compound; symmetry; system; theory; remark; result
tantalum metal; Im-3m; in hydrostatic tension; r2SCAN; past the first instability in r2SCAN; "d(Ta–Ta) of the most stretched bond at a mean linear strain of 8% 3.089 Å; d(Ta–Ta) of the most stretched bond at a mean linear strain of 10% 3.146 Å; d(Ta–Ta) of the most stretched bond at a mean linear strain of 12% 3.204 Å; d(Ta–Ta) of the most stretched bond at a mean linear strain of 14% 3.261 Å; d(Ta–Ta) of the most stretched bond at a mean linear strain of 16% 3.318 Å; d(Ta–Ta) of the most stretched bond at a mean linear strain of 18% 3.375 Å"
substitutional Mg_Hf in a Mo(110)/m-HfO2(010)/Mo(110) stack with 5.6 excess O atoms per nm²; -; 3.2 Å from the electrode's outer plane at interface 1, in the monoclinic HfO2, at a site bonded to 7 O, 9.4×10¹³ per cm²; r2SCAN; "one site in one model; only its sign was checked against measurements"; electron injection barrier shift (positive = EWF increase) 0.43 eV
the gas-phase dissociative ionization e⁻ + BCl(NH2)2 → B(NH2)2 + Cl⁺ + 2 e⁻; -; -; PBE0-D3(BJ)//ωB97X-D3(BJ); not checked against measurements; thermochemical threshold at 0 K 18.19 eV
(2×1)-reconstructed Si0.5Ge0.5(100) surface with each dimer atom terminated by one chlorine atom; -; "etch step (*Si)2SiCl2 → the surface without it + SiCl2(g) (SiCl2 leaving; once the site has reacted with 1 Cl2), at the Si that starts bonded to Cl at 2.04, Cl at 2.06, Si at 2.33 and Si at 2.33 Å, whose 2.33 Å bond breaks, 1.22 nm² cell"; HSE06-D3(BJ)//r²SCAN+rVV10; "r2SCAN+rVV10 missed its lab check on desorption; includes the strain of a crowded layer; one random arrangement of the alloy"; ΔE_rxn (to separated products) 2.22 eV
gaseous MoHCl⁺; -; sextet, rearranged, cation of: chlorohydridomolybdenum; PBE0-D3(BJ)//ωB97X-D3(BJ); -; ΔE_elec (quartet − sextet) 0.54 eV
N2O on Si-CH3-terminated α-cristobalite SiO2(101) (4.9 Si-CH3 per nm²); -; coverage 0.61 per nm², reacted: CH3N2O (with CH3 from the surface, on Si); rev-vdW-DF2//r²SCAN+rVV10; "not checked against measurements; other products may be lower"; reactive adsorption energy relative to the gas-phase molecule (negative = exothermic) -0.46 eV
gas-phase dissociation Zr(MeCp)2(OMe) → Zr(MeCp)2 + OCH3; -; -; ωB97M-V//ωB97X-D3(BJ); not checked against measurements; 0 K bond dissociation energy 4.80 eV
hydroxylated monoclinic ZrO2(-111), with 4.5 bridging OH per nm²; -; "C atom (bonded to 3 H and C; one of 2 alike) of intact adsorbed acetylacetone (enol), coverage 0.75 per nm²"; r²SCAN ΔSCF on r²SCAN+rVV10 geometries; "not checked against measurements; at best metastable, as a reacted form is lower; a bond of the surface opens"; "shift in carbon 1s binding energy from that of carbon bonded to 3 H and one C and lying 1.50 Å from its heavy neighbour in gaseous acetylacetone (Hacac) -1.13 eV; initial-state part of the C 1s shift (relative to C bonded to 3 H and C in gaseous Hacac, 1.50 Å from its heavy neighbour) -0.03 eV; final-state (screening) part of the C 1s shift (relative to C bonded to 3 H and C in gaseous Hacac, 1.50 Å from its heavy neighbour) -1.10 eV"
dissociation of adsorbed cyclo[CH(CH2CH3)CH2CH2CH2CH2] into cyclo[C(CH2CH3)CH2CH2CH2CH2]* and H* on Co(0001); -; -; RPBE//rev-vdW-DF2; not checked against measurements; ΔE_rxn (species adsorbed separately) 1.06 eV
rhombohedral LN; R3c; Ti substitutional on Li (Ti_Li); r²SCAN with HSE06 band edges; "a further charge may be stable; this method missed its lab check"; "highest thermodynamically stable charge state 3 e; lowest charge state that is stable 0.00 e"
asymmetric 35.4° grain boundary (1 -4 1)/(-11 -4 5) (Σ27) in fcc Ag; -; -; r2SCAN; -; "excess volume per area, ΔV/A 0.32 Å; min. Ag-Ag interatomic distance, d_min 2.67 Å"
zincite (zinc(II) oxide); -; Ni substitutional on Zn (Ni_Zn), in its lowest form at each charge; HSE06; "a doubtful electronic state; it may have changed its form; not checked against measurements"; formation energy at -2% (001) biaxial strain relative to the unstrained crystal, q = 0 -19 meV
the gas-phase dissociation WSF3⁺ → WF3 + S⁺; -; -; ωB97M-V//ωB97X-D3(BJ); "not checked against measurements; a ground state's spin is unsure"; D(0 K) 7.11 eV
alpha-aluminium oxide; R-3c; Nb substitutional on Al (Nb_Al), charge +2, no free-carrier scattering, 1e20 defects/cm³; HSE06 (partly with r²SCAN force constants) + T-matrix and Boltzmann transport; "the same calculation in r2SCAN missed its lab check on dopants that give free carriers; the defect's scattering is probably a little low; may not be converged in the phonon mesh"; "lattice thermal conductivity perpendicular to the c axis at 300 K 26.8 W m⁻¹ K⁻¹; lattice thermal conductivity along the c axis at 300 K 27.5 W m⁻¹ K⁻¹"
beta-silicon nitride; P6_3/m; vacancy-P pair (V_N–P_Si), charge -1, spin 1/2, on the N site with 3 Si at a mean 1.74 Å, about C1 symmetry, nucleus: Si with 4 N at 1.73 to 1.74 Å, 5.03 Å from the atom with the most spin; HSE06; "this charge is never the stable one; the isotropic part lacks core polarization"; "²⁹Si a_iso -48.5 MHz; A_dip(²⁹Si) (A∥ = A_iso + 2A_dip) -2.49 MHz"
gas-phase dissociative electron attachment e⁻ + Y(EtCp)3 → Y(EtCp)2 + EtCp⁻; -; -; PBE0-D3(BJ)//ωB97X-D3(BJ); not checked against measurements; thermochemical threshold at 0 K 2.29 eV
additional strontium atom in the amorphous InGaZnO4 matrix; -; charge +2, mean over cells; r²SCAN+rVV10 on r²SCAN geometries; "not checked against measurements; a learned potential made the glass"; migration barrier over 10 Å from the lowest-energy site 3.26 eV
free pair of neutral lanthanum and tungsten atoms; -; lowest electronic state found, positive if the W end is positive; scalar-relativistic r²SCAN; -; "μ(R = 1.5 Å) -1.44 D; μ(R = 1.6 Å) -1.55 D; μ(R = 1.8 Å) -4.89 D; μ(R = 2 Å) -5.41 D; μ(R = 2.2 Å) -5.36 D"
gas-phase reaction SbH3 + HF → SbH2F + H2; -; -; r²SCAN-D4//PBE0-D3(BJ); not checked against measurements; reaction enthalpy at 298 K -23.1 kJ/mol
organosilicate glass (SiCOH) in porous form (methyl:Si = 2:3, cell formula Si27C18O45H54); -; reaction Si-CH3 + H2 → Si-H + CH4 of one molecule with one Si-CH3 bond, at one 1.84 Å bond picked as typical, with the attacked Si bonded to 3 O and 1 C, and the leaving C to 3 H and 1 Si at angles of 111°, 111° and 112° to the bond; rev-vdW-DF2 on r²SCAN+rVV10 geometries; "barely checked against measurements; the glass is a bond-switching model; other bonds change too; probably about 0.2 eV too low, to judge by coupled cluster on molecules"; "reaction barrier measured from the free molecule and the empty glass 2.92 eV; barrier to reaction from the molecule's energetically most favourable state beside the bond 2.98 eV"
melt-quenched amorphous InGaZnO4 (quench rate 270 K/ps); -; "Zn atom (bonded to 4 O; 3.78 Å from the defect) at an O vacancy holding one H (charge -1; as H on metal; the missing O was bonded to 2 In and 1 Ga; nearest metals Ga at 1.6 Å, In at 2.1 Å, In at 2.7 Å, Ga at 3.5 Å and Ga at 3.6 Å)"; r2SCAN; "such values missed their lab check; a learned potential made the glass; it may ionize in a larger cell; metals trap two of the electrons, and in HSE06 such forms are almost never as stable as charge +1"; "⁶⁷Zn NQCC (C_Q) -21.1 MHz; quadrupole asymmetry parameter η 0.21"
non-crystalline In-Ga oxide of metal composition In:Ga = 3:1; -; "In atom (bonded to 6 O; 2.21 Å from the defect) at an O vacancy (charge +2; the missing O was bonded to 2 In and 2 Ga; nearest metals In at 2.2 Å, Ga at 2.4 Å, In at 2.5 Å, Ga at 2.6 Å and Ga at 3.4 Å)"; r2SCAN; "not checked against measurements; a learned potential made the glass; includes a lasting rearrangement of the glass; without the cell's charged background, about 0.2 eV higher per unit of positive charge; with the core hole its sign may differ"; "In 1s binding energy shift in the initial-state approximation, relative to the In mean in the pristine film 0.11 eV; In 1s binding energy shift in the initial-state approximation, relative to the same atom without the defect 0.26 eV"
rutile titania; -; interstitial Ag (Ag_i); DD-RSH-CAM; the guest may have taken a host atom's site; shortest Ag–O bond length, q = +2 1.98 Å
wurtzite GaN; P63mc; Ge on N's site, charge +1, spin 1, about C3v symmetry, nucleus: Ga with 4 N at 1.96 Å, 3.31 Å from the atom with the most spin; DD-PBE0 on HSE06 geometries; -; "e²qQ/h for ⁶⁹Ga 0.90 MHz; spin-up minus spin-down electron count in the atom's Voronoi cell -0.003 electrons"